Computed values

Am4Pd3Au (Pmm2) was studied in DFT (r2SCAN), where its volume per atom equals 24.6 Å³/atom.